Computed values

| crystal | space group | functional | remark | result | experimental value |
|---|---|---|---|---|---|
| Ti3Ca2O8 | C2/m, monoclinic | DFT (r2SCAN) | - | electronic dielectric constant 4.45; ionic dielectric constant 40.4; refractive index n 2.11; Δn 0.324; reflectance R (hν < Eg) 0.127; electronic part of the polarisability (αel) 20.4 Å³ per formula unit | - |
| perovskite VHoO3 | - | hybrid DFT (HSE06) | - | electronic dielectric constant 4.67; refractive index n 2.16; Δn 0.065; reflectance R (hν < Eg) 0.135; electronic part of the polarisability (αel) 7.28 Å³ per formula unit | - |
| Au2CaGeS4 | I222, orthorhombic | r2SCAN and r2SCAN+rVV10 | - | electronic dielectric constant 6.26; ionic dielectric constant 7.50; refractive index n 2.50; Δn 0.247; reflectance R (hν < Eg) 0.184; electronic part of the polarisability (αel) 28.0 Å³ per formula unit | - |
| RuSr2O5 | Pnma, orthorhombic | hybrid DFT (HSE06) | - | electronic dielectric constant 5.28; refractive index n 2.30; Δn 0.064; reflectance R (hν < Eg) 0.155; electronic part of the polarisability (αel) 14.9 Å³ per formula unit | - |
| Al2CuAgS4 | I-42m, tetragonal | DFT (r2SCAN) | - | electronic dielectric constant 5.64; ionic dielectric constant 2.13; refractive index n 2.38; Δn 0.095; reflectance R (hν < Eg) 0.166; electronic part of the polarisability (αel) 22.9 Å³ per formula unit | - |
| SnSrSeS | Pmm2, orthorhombic | r2SCAN and r2SCAN+rVV10 | has imaginary modes | electronic dielectric constant 11.8; refractive index n 3.43; Δn 1.040; reflectance R (hν < Eg) 0.301; electronic part of the polarisability (αel) 20.9 Å³ per formula unit; frequency of the highest polar LO mode 231 1/cm | - |
| orthorhombic iron disilicide | - | DFT (r2SCAN) | - | electronic dielectric constant 21.0; ionic dielectric constant 18.2; refractive index n 4.58; Δn 0.122; reflectance R (hν < Eg) 0.412; electronic part of the polarisability (αel) 7.61 Å³ per formula unit | electronic permittivity = 27.6 (298 K), refractive index = 3.991 |
| In3O3N | R-3m, rhombohedral | hybrid DFT (HSE06) | - | electronic dielectric constant 4.79; refractive index n 2.19; Δn 0.054; reflectance R (hν < Eg) 0.139; electronic part of the polarisability (αel) 12.8 Å³ per formula unit | - |
| MgLa2O2Se2 | P-4m2, tetragonal | hybrid DFT (HSE06) | - | electronic dielectric constant 5.04; refractive index n 2.25; Δn 0.079; reflectance R (hν < Eg) 0.147; electronic part of the polarisability (αel) 21.0 Å³ per formula unit | - |
| Li2GeF6 | P42/mnm | hybrid DFT (HSE06) | - | electronic dielectric constant 2.02; refractive index n 1.42; Δn 0.012; reflectance R (hν < Eg) 0.030; electronic part of the polarisability (αel) 5.51 Å³ per formula unit | - |
| AlScSr2O5 | Ima2, orthorhombic | hybrid DFT (HSE06) | - | electronic dielectric constant 3.34; refractive index n 1.83; Δn 0.072; reflectance R (hν < Eg) 0.086; electronic part of the polarisability (αel) 12.9 Å³ per formula unit | - |
| phosgenite (lead chlorocarbonate) | - | hybrid DFT (HSE06) | - | electronic dielectric constant 4.16; refractive index n 2.04; Δn 0.015; reflectance R (hν < Eg) 0.117; electronic part of the polarisability (αel) 18.2 Å³ per formula unit | refractive index = 2.12 (phosgenite, at 589 nm, anisotropic crystal), size of the birefringence = 0.028 (phosgenite, at 589 nm) |